{"formula": "quartz (silicon(IV) oxide)", "sg": "P3221", "case": "Mg substituting for Si complexed with C substituting for O (Mg_Si–C_O), charge 0, spin 1, about C1 symmetry, nucleus: O with 2 Si at 1.61 to 1.62 Å, 2.84 Å from the atom with the most spin", "xc": "DD-PBE0 on HSE06 geometries", "remark": "the ground state is unsure", "isotropic part of the ¹⁷O hyperfine tensor [MHz]": -7.00, "¹⁷O dipolar hyperfine coupling T (A∥ = a_iso + 2T) [MHz]": -2.87, "¹⁷O CQ [MHz]": -5.13, "atomic spin population (Voronoi partitioning) [electrons]": 0.036}